Calculated properties

Q: What does r2SCAN give for the (010) surface plane of ordered Sc2S0.5Te2.5 [C2/m, #12] (slab thickness = 7.8 Å)?
A: The surface energy is 0.5 J/m2.

Q: What does r2SCAN+SOC give for the (11-20) surface plane of Ti2Ru3Sb2 [R3m, #160] (slab thickness = 10.9 Å) (remark: doubtful: it includes the strain energy of another functional's geometry)?
A: The surface energy is 1.8 J/m2.

Q: What does rev-vdW-DF2 give for the (100) surface plane of Sr2PbGe2 [Cmmm, #65] (slab thickness = 4.0 Å) (remark: doubtful: it includes the strain energy of another functional's geometry)?
A: The surface energy is 0.8 J/m2.

Q: What does HSEsol give for the (101) surface of Y5PtZn4 [P4/mmm] (6.9 Å film) (remark: doubtful: it includes the strain energy of another functional's geometry)?
A: The surface energy is 1.3 J/m2.

Task: estimate the PBEsol+U result for the (010) surface plane of ordered Cd0.5Zn0.5O [Pna2_1, #33] (slab thickness = 13.7 Å) (remark: doubtful: it includes the strain energy of another functional's geometry).
Answer: surface energy 0.9 J/m2

Q: What does r2SCAN give for the (100) surface of ScPd4Au3 [I4/mmm] (8.2 Å film)?
A: The surface energy is 1.5 J/m2.

Q: What does MACE-MPA-0 (machine-learned potential) give for the (100) surface plane of La4RuIr [Cmmm, #65] (slab thickness = 14.1 Å)?
A: The surface energy is 0.6 J/m2.

Task: estimate the r2SCAN+SOC result for the (001) surface of RuN2 [Pnnm] (4.0 Å film).
Answer: surface energy 1.8 J/m2